## ScTi4N4 (C2/m)
DFT (r2SCAN) results
mass per unit volume: 4.94 g/cc
E_compound − E_competing phases: 24 meV per atom
cohesion energy: 6.49 eV per atom
D(E_F): 0.43 per eV per atom

## Hf2NiAl3 (No. 166)
DFT (r2SCAN) results
mass per unit volume: 8.53 g/cc
E_compound − E_competing phases: 11 meV per atom
cohesion energy: 5.28 eV per atom
D(E_F): 0.32 per eV per atom

## Zn16Ge15BiSb31Po (No. 1)
HSEsol results
mass per unit volume: 5.80 g/cc
E_compound − E_competing phases: 41 meV per atom

## Ca6Mn5TiO18 (No. 14)
r²SCAN+U results
mass per unit volume: 4.51 g/cc
E_compound − E_competing phases: 7 meV per atom

## ReRh (No. 62), without spin polarization
DFT (r2SCAN) results
mass per unit volume: 17.09 g/cc
cohesion energy: 6.59 eV per atom
D(E_F): 0.596 per eV per atom

## AgCuU2V2O12 (No. 14)
DFT (r2SCAN) results
mass per unit volume: 5.11 g/cc
E_compound − E_competing phases: 34 meV per atom
cohesion energy: 5.87 eV per atom

## Mg2RhN2 (I4/mmm)
DFT (r2SCAN) results
mass per unit volume: 5.20 g/cc
E_compound − E_competing phases: 138 meV per atom
cohesion energy: 4.17 eV per atom
D(E_F): 0.14 per eV per atom

## HgCd2ZnO4 (No. 156)
DFT (r2SCAN) results
mass per unit volume: 8.03 g/cc
E_compound − E_competing phases: 84 meV per atom
cohesion energy: 3.00 eV per atom

## Hf6N2Po (No. 20)
DFT (PBEsol) results
mass per unit volume: 13.69 g/cc
E_compound − E_competing phases: 68 meV per atom
D(E_F): 0.54 per eV per atom

## rock-salt CaTe (Fm-3m)
r²SCAN+rVV10 results
mass per unit volume: 4.36 g/cc
cohesion energy: 4.29 eV per atom
expt.: density = 4.33 g/cm³ (B1), cohesive energy = 662 kJ/mol (heats of formation)

## Tl4Hf3O12 (No. 2)
DFT (PBEsol) results
mass per unit volume: 10.28 g/cc
E_compound − E_competing phases: 73 meV per atom

## Ca2HfZrO6 (R3)
DFT (r2SCAN) results
mass per unit volume: 5.65 g/cc
E_compound − E_competing phases: 15 meV per atom
cohesion energy: 6.94 eV per atom

## MnPd4I (No. 139)
DFT (r2SCAN) results
mass per unit volume: 8.95 g/cc
E_compound − E_competing phases: 119 meV per atom
cohesion energy: 3.70 eV per atom
D(E_F): 0.87 per eV per atom

## Sc6Hf2CrC8 (No. 162)
DFT (r2SCAN) results
mass per unit volume: 5.87 g/cc
cohesion energy: 6.48 eV per atom
D(E_F): 0.249 per eV per atom

## CaMn3GaAl7Te16 (No. 1)
hybrid DFT (HSE06) results
mass per unit volume: 4.51 g/cc
E_compound − E_competing phases: 47 meV per atom

## SnB3O6 (No. 205)
DFT (r2SCAN) results
mass per unit volume: 2.82 g/cc
E_compound − E_competing phases: 97 meV per atom
cohesion energy: 6.13 eV per atom

## ScTiCo2Si2 (P21/m)
DFT (r2SCAN) results
mass per unit volume: 5.37 g/cc
E_compound − E_competing phases: 9 meV per atom
cohesion energy: 5.35 eV per atom
D(E_F): 0.39 per eV per atom

## K9Hg5TlTe5 (No. 84)
r²SCAN+rVV10 results
mass per unit volume: 5.35 g/cc
E_compound − E_competing phases: 17 meV per atom
cohesion energy: 2.18 eV per atom

## TaNiSb2 (No. 62)
DFT (r2SCAN) results
mass per unit volume: 10.66 g/cc
E_compound − E_competing phases: 170 meV per atom
cohesion energy: 4.52 eV per atom
D(E_F): 0.40 per eV per atom

## V4AlC3 MAX phase (P63/mmc)
DFT (r2SCAN) results
mass per unit volume: 5.33 g/cc
E_compound − E_competing phases: 13 meV per atom
cohesion energy: 6.24 eV per atom
D(E_F): 0.39 per eV per atom
expt.: density = 5.16 g/cm³ (theoretical density from lattice parameters)

## Ni3SnAs (No. 62)
DFT (r2SCAN) results
mass per unit volume: 8.78 g/cc
E_compound − E_competing phases: 36 meV per atom
cohesion energy: 4.24 eV per atom
D(E_F): 0.43 per eV per atom

## 4H-SiC (P63mc)
DFT (r2SCAN) results
mass per unit volume: 3.23 g/cc
E_compound − E_competing phases: -294 meV per atom
cohesion energy: 6.44 eV per atom
expt.: density = 3.2 g/cm³ (4H); SiC (phase not stated): cohesive energy = 6.15 eV per atom

## FeCoPt2 (No. 123)
DFT (r2SCAN) results
mass per unit volume: 15.35 g/cc
E_compound − E_competing phases: -31 meV per atom
cohesion energy: 5.46 eV per atom
D(E_F): 0.42 per eV per atom

## LaBiAl2O6 (R3)
DFT (r2SCAN) results
mass per unit volume: 7.55 g/cc
E_compound − E_competing phases: 34 meV per atom
cohesion energy: 5.98 eV per atom

## GdHf16(PN4)(CN2)9N14 (No. 143)
DFT (r2SCAN) results
mass per unit volume: 7.82 g/cc
E_compound − E_competing phases: 17 meV per atom
cohesion energy: 6.80 eV per atom

## Ca7MgZn8O16 (Pmn21), no spin
r²SCANh results
mass per unit volume: 4.81 g/cc

## Ti3Ru3AlPb (No. 139), without spin polarization
DFT (r2SCAN) results
mass per unit volume: 8.79 g/cc
cohesion energy: 5.52 eV per atom
D(E_F): 0.519 per eV per atom

## CsCuTeS7 (No. 4)
DFT (PBEsol) results
mass per unit volume: 3.18 g/cc
E_compound − E_competing phases: 86 meV per atom

## InSb3O6(PO4)2 (R-3m)
r²SCAN+rVV10 results
mass per unit volume: 4.86 g/cc
E_compound − E_competing phases: 24 meV per atom
cohesion energy: 4.81 eV per atom

## Fe11Ti(PO4)8 (No. 2)
r²SCAN+U results
mass per unit volume: 3.90 g/cc
E_compound − E_competing phases: 24 meV per atom

## InBF4 (Pnma)
r²SCAN+rVV10 results
mass per unit volume: 3.78 g/cc
E_compound − E_competing phases: -97 meV per atom
cohesion energy: 4.82 eV per atom

## Ca8SnN2 (No. 71)
r²SCAN+rVV10 results
mass per unit volume: 2.53 g/cc
E_compound − E_competing phases: 52 meV per atom
cohesion energy: 3.50 eV per atom
D(E_F): 0.30 per eV per atom